Computed values

HSEsol+SOC gives the (11-20) surface of TaW2MoN4 (space group P-6m2) (4.3 Å film) a calculated electronic band gap of 0.00 eV.
r²SCAN predicts that trigonal BaIrAlO6 (11-20) (space group P312) (7.6 Å film) has a calculated electronic band gap of 0.18 eV.
r²SCAN predicts that rhombohedral Cu6Al (0001) (space group R-3m) (14.3 Å film) has a calculated electronic band gap of 0.00 eV.
PBEsol+DMFT predicts that a (010) thin film of Co2Ni3As2 (about 11 Å thick (on the ordered crystal's own axes)) has a calculated electronic band gap of 0.00 eV.